Simulation summary

Compound, Symmetry, Functional, Elastic stiffness C11 [GPa], Elastic stiffness C12 [GPa], Elastic stiffness C13 [GPa], Elastic stiffness C22 [GPa], Elastic stiffness C23 [GPa], Elastic stiffness C33 [GPa]
LaBS₃, C2/m, r2SCAN, 72.5, 36.3, 58.5, 160, 51.2, 102
In₂Ba₃Si₃, Cmcm, r2SCAN, 63.1, 28.0, 18.5, 43.7, 12.3, 89.3